Calculations on the ligand transfer O* + COF2 → O-COF* + F*, which hands F to a top Mo atom (originally bonded to 6 O) on clean α-MoO3(010) surface (1.29 nm^2 surface supercell) with transition-state theory on r²SCAN+rVV10 (remark: not checked against measurements; the slab may be too thin) yield a common logarithm of the reaction frequency per free site in s⁻¹ at 150 °C, gas supplied at 1 Torr of -13.7, a common logarithm of the reaction frequency per free site in s⁻¹ at 250 °C, gas supplied at 1 Torr of -10.8, a common logarithm of the reaction frequency per free site in s⁻¹ at 350 °C, gas supplied at 1 Torr of -8.9, a lg(k/s⁻¹) at 150 °C, reactant already adsorbed of -6.1, a lg(k/s⁻¹) at 250 °C, reactant already adsorbed of -2.8 and a lg(k/s⁻¹) at 350 °C, reactant already adsorbed of -0.5.
Calculations on a complex of a Si-on-N antisite defect and Mg at the Si position in β-Si3N4 (charge -2, C1 but nearly Cs symmetry, local vibrational mode: the highest of 4 found about its light atoms, mostly of atoms other than the defect's Mg) with HSE06 at r²SCAN's lattice (remark: further local modes may be missing) yield a harmonic vibrational wavenumber of 1218 cm⁻¹.